Computed values

formula & system & method & remark & ⁶⁷Zn quadrupole coupling constant (C_Q) [MHz] \\
\hline
amorphous InGaZnO4 & Zn atom (bonded to 5 O at 1.98 to 2.27 Å), defect-free, quenched sample 3 & HSE06 on r²SCAN geometries & such values missed their lab check; a learned potential made the glass & 26.1 \\